Compound  Space group  System  Functional  Result  measured
TiInO  No. 129  -  r2SCAN  volumetric mass density 6.15 g/cm^3; E_hull (compound itself excluded from the hull) 326 meV per atom; cohesive energy of the solid 4.85 eV/atom; DOS(EF) 0.61 per eV per atom  -
Mo6TiSe8  No. 148  -  r2SCAN  volumetric mass density 6.97 g/cm^3; E_hull (compound itself excluded from the hull) 71 meV per atom; cohesive energy of the solid 4.56 eV/atom; DOS(EF) 0.29 per eV per atom  -
CuGa3Rh2S8  C2/m  no spin  r2SCAN+rVV10  volumetric mass density 4.56 g/cm^3; cohesive energy of the solid 4.27 eV/atom  -
VOF  No. 10  -  r2SCAN+U  volumetric mass density 4.41 g/cm^3; E_hull (compound itself excluded from the hull) 67 meV per atom  VOF (rutile, P42/mnm): density = 4.41 g/cm³ (X-ray density, X-ray cell)
Al6GaIn5O18  No. 162  -  HSE06  volumetric mass density 5.73 g/cm^3; E_hull (compound itself excluded from the hull) 40 meV per atom  -
Ge5OSe4  No. 62  -  r2SCAN+rVV10  volumetric mass density 5.15 g/cm^3; E_hull (compound itself excluded from the hull) 131 meV per atom; cohesive energy of the solid 3.74 eV/atom  -
GaZn2LiSe4  No. 121  -  r2SCAN+rVV10  volumetric mass density 4.81 g/cm^3; E_hull (compound itself excluded from the hull) 3 meV per atom; cohesive energy of the solid 3.29 eV/atom  -
Hf2Mo2N  R-3m  -  r2SCAN  volumetric mass density 11.91 g/cm^3; E_hull (compound itself excluded from the hull) 329 meV per atom; cohesive energy of the solid 6.30 eV/atom; DOS(EF) 0.65 per eV per atom  -
NiCo3Mn4  No. 123  -  r2SCAN  volumetric mass density 7.78 g/cm^3; E_hull (compound itself excluded from the hull) 115 meV per atom; cohesive energy of the solid 4.08 eV/atom; DOS(EF) 0.44 per eV per atom  -
V2C  No. 58  -  r2SCAN  volumetric mass density 5.86 g/cm^3; cohesive energy of the solid 6.22 eV/atom; DOS(EF) 0.381 per eV per atom  V2C (hexagonal close-packed, P63/mmc): density = 5.665 g/cm³
Ti2SnO6  Pbcn  -  r2SCAN+rVV10  volumetric mass density 5.37 g/cm^3; E_hull (compound itself excluded from the hull) 12 meV per atom; cohesive energy of the solid 6.27 eV/atom  -
NiAuTe  P1  -  r2SCAN+rVV10  volumetric mass density 11.38 g/cm^3; E_hull (compound itself excluded from the hull) 49 meV per atom; cohesive energy of the solid 3.83 eV/atom; DOS(EF) 0.42 per eV per atom  -
TlRbO2  No. 122  -  r2SCAN  volumetric mass density 6.66 g/cm^3; E_hull (compound itself excluded from the hull) 40 meV per atom; cohesive energy of the solid 3.21 eV/atom  -
WC-type MoN  -  -  r2SCAN  volumetric mass density 9.06 g/cm^3; cohesive energy of the solid 5.62 eV/atom; DOS(EF) 0.53 per eV per atom  MoN (hexagonal): density = 9.18 g/cm³ (theoretical (full) density)
Ti5Cu5Ba2K2F36  No. 2  -  r2SCAN+U  volumetric mass density 3.07 g/cm^3  -
SnAgTe2  No. 59  -  r2SCAN+rVV10  volumetric mass density 7.32 g/cm^3; E_hull (compound itself excluded from the hull) 22 meV per atom; cohesive energy of the solid 3.10 eV/atom; DOS(EF) 0.31 per eV per atom  -